DFT results

| Compound | Space group | Case | Theory | Remark | Result |
|---|---|---|---|---|---|
| orthorhombic MoTaB(001) | Cmcm, #63 | thickness t = 4.7 Å | r2SCAN+rVV10+SOC | - | surface energy 3.99 J/m² |
| NbS2 | - | atomically thin sheet | GAM | - | work function 5.36 eV |
| trigonal ZnPbTe2 | P3m1, #156 | atomically thin sheet, 1-layer-thick film | r2SCAN+D3(BJ) | doubtful | electron affinity 4.08 eV |
| orthorhombic MnBaF4(010) | Cmc2_1, #36 | thickness t = 22.6 Å | r2SCAN+rVV10 | not the ground state | largest spin moment on one atom 4.395 μB |
| monoclinic Zn4YMg8 | C2/m, #12 | neutral Y vacancy (V_Y), 52-site supercell, all Δμ = 0 relative to the elemental phases | GGA-PBEsol | - | formation energy 2.20 eV |
| tetragonal MgC2 | P4_2/mnm, #136 | Rh incorporated on the Mg sublattice (Rh_Mg), 1 of 16 replaced | DD-RSH-CAM | - | computed widest gap near the Fermi level 4.196 eV; computed gap between filled and empty levels 4.196 eV; net spin moment of the cell 1 μB; largest spin moment on one atom 0.790 μB |
| trigonal Cu9NiLi2 | P-3m1, #164 | - | r2SCAN+rVV10 | - | density of states within about 0.4 eV of the Fermi level 0.347 states/eV per atom; energy of mixing from LiCu3 and NiCu3 in the Pm-3m structure -11.36 meV/atom |
| Ca2MgTe3 | Immm | - | r²SCAN | - | volume 30.5 Å³ per atom |
| NiAs-type CuSn | - | Mg incorporated on the Sn sublattice (Mg_Sn), 1 of 16 replaced | r²SCAN | - | lattice constant a 4.128 Å; lattice constant c 5.014 Å; mean distance from the doped site to its 6 nearest neighbours 2.733 Å; change in volume per atom -0.423 % |
| cubic ordered KTa0.75Nb0.25O3 | Im-3m, #229 | neutral antisite Nb on the Ta sublattice (Nb_Ta), 40-atom supercell | DD-r2SCANH | - | computed widest gap near the Fermi level 3.799 eV; computed gap between filled and empty levels 3.799 eV |
| orthorhombic IrMo5V6 | Immm, #71 | neutral vanadium vacancy (Vac_V) (8-fold site), 24-site supercell, all Δμ = 0 relative to the elemental phases | r2SCAN+D3(BJ)+SOC | doubtful: it includes the strain energy of another functional's geometry | formation energy 4.13 eV |
| monoclinic FeY2C2 | C2/m, #12 | - | r2SCAN+rVV10 | - | density of states within about 0.4 eV of the Fermi level 0.476 states/eV per atom; spin polarisation near the Fermi level -22.44 %; largest spin moment on one atom 1.914 μB |
| 1T-NbTe2 | - | atomically thin sheet, 4 layers thick | rVV10 | - | cleavage energy 0.50 J/m² |
| Ta2Nb5V5 | P2/m | - | PBEsol+DMFT | - | largest lasting moment of a d shell in the paramagnet 0.618 μB; largest instantaneous moment of a d shell 1.993 μB; mass enhancement of the quasiparticles 1.349 |
| α-FeSi2 | - | Be incorporated on the Si sublattice (Be_Si), 1 of 16 replaced | HSE | doubtful: it includes the strain energy of another functional's geometry | substitution energy -0.38 eV |
| trigonal Al6Cu2CoRu(11-20) | P3m1, #156 | thickness t = 6.1 Å | WC | - | computed band gap 0.00 eV |
| tetragonal ZnAuMg6 | I4/mmm, #139 | - | GGA-PBEsol | - | elastic constant C33 46.64 GPa; elastic constant C44 33.82 GPa; Poisson's ratio (Hill average) 0.347; longitudinal speed of sound in a polycrystal 4.038 km/s; transverse speed of sound in a polycrystal 1.954 km/s; elastic Debye temperature 241.6 K |
| Au2Sb | P63/mmc | (11-20) surface, 6.2 Å film | GGA-PBEsol | - | work function 4.73 eV |
| tetragonal Ir2Hf2La | I4/mmm, #139 | - | PET-OMAD-S (machine-learned potential) | - | formation energy -0.76 eV per atom |
| rhombohedral ordered Sc0.2In0.6Ga0.2N | R3m, #160 | neutral In vacancy (V_In) (site 2 of 3), 30-atom supercell | r2SCAN+D3(BJ) | - | net spin moment of the cell 3 μB; largest spin moment on one atom 0.760 μB |
| triclinic Ga2HgTe2Se2 | P1, #1 | - | GGA-PBEsol | - | bulk modulus 33 GPa |
| tetragonal InNb5(110) | P4/mmm, #123 | thickness t = 9.6 Å | HSEsol+SOC | - | density of states within about 0.2 eV of the Fermi level 0.817 states/eV per atom |
| NaPSe3 | P-1 | neutral Se vacancy (site 1 of 3), 30-atom cell, from the pure elements | HSE | doubtful: it includes the strain energy of another functional's geometry | formation energy 0.97 eV |
| monoclinic CdCu2SiSSe3(010) | Cm, #8 | thickness t = 4.0 Å | GGA-PBEsol | - | ionization potential 5.51 eV |